Calculated properties

When a single Ag adatom on the Ag(110) surface is calculated with r2SCAN+rVV10 (remark: this method missed its lab check on barriers), the lowest hopping diffusion barrier is 0.293 eV, the hopping diffusion barrier along the second easiest direction is 1.095 eV and the adatom–surface atom exchange barrier, Eex is 0.295 eV. When one Ag atom on an otherwise adsorbate-free monoclinic HfO2(-111) slab is calculated with rev-vdW-DF2 (remark: the same calculation in r2SCAN+rVV10 missed its lab check on barriers), the lowest hopping diffusion barrier is 0.255 eV and the hopping diffusion barrier along the second easiest direction is 0.269 eV. We ran DFT-PBEsol on one adsorbed Al atom on a (110)-oriented Ta substrate compressed by 3% along both in-plane directions (remark: not checked against measurements) and found that its lowest hopping diffusion barrier is 0.297 eV. We ran r2SCAN+rVV10 on an isolated Ta adatom on the bare NiAl(110) surface (remark: this method missed its lab check on barriers) and found that its lowest hopping diffusion barrier is 0.935 eV and its hopping diffusion barrier along the second easiest direction is 1.056 eV. When an individual Ni atom on the (110) surface of Cu is calculated with RPBE (remark: the same calculation in r2SCAN+rVV10 missed its lab check on barriers), the lowest hopping diffusion barrier is 0.315 eV, the hopping diffusion barrier along the second easiest direction is 1.440 eV and the adatom–surface atom exchange barrier, Eex is 0.293 eV. We ran r2SCAN+rVV10 on an isolated Ti adatom on the clean, W-terminated WC(0001) surface (remark: this method missed its lab check on barriers) and found that its lowest hopping diffusion barrier is 0.170 eV. We ran RPBE on an individual Sn atom on the (110) surface of Rh (remark: the same calculation in r2SCAN+rVV10 missed its lab check on barriers) and found that its lowest hopping diffusion barrier is 0.370 eV, its hopping diffusion barrier along the second easiest direction is 1.092 eV and its adatom–surface atom exchange barrier, Eex is 0.817 eV. When an individual Ge atom on the (211) surface of W is calculated with r2SCAN+rVV10 (remark: this method missed its lab check on barriers; the program warned about an electronic state; the slab's magnetism may be an artefact), the lowest hopping diffusion barrier is 0.514 eV and the hopping diffusion barrier along the second easiest direction is 1.603 eV. When a single Au adatom on Ti(0001) under 1.5% of biaxial compression is calculated with r2SCAN+rVV10 (remark: not checked against measurements), the lowest hopping diffusion barrier is 0.075 eV. When an individual Nb atom on the (100) surface of Pd is calculated with r2SCAN+rVV10 (remark: this method missed its lab check on barriers; the adatom is metastable, as it's lower once it enters or rearranges the surface; the slab's magnetism may be an artefact), the lowest hopping diffusion barrier is 1.816 eV and the adatom–surface atom exchange barrier, Eex is 0.245 eV. When one Pd atom adsorbed on a monolayer of h-BN is calculated with HSE06//r2SCAN+rVV10 (remark: the same calculation in r2SCAN+rVV10 missed its lab check on barriers), the lowest hopping diffusion barrier is 0.147 eV. We ran r2SCAN+rVV10 on a single Si adatom on Ru(0001), with a full layer of H in fcc hollows (remark: this method missed its lab check on barriers) and found that its lowest hopping diffusion barrier is 0.802 eV.